KGeI₂Br (space group P4/mmm, #123) was studied in DFT (PBEsol) (remark: doubtful), where its volume equals 36.5 Å³ per atom.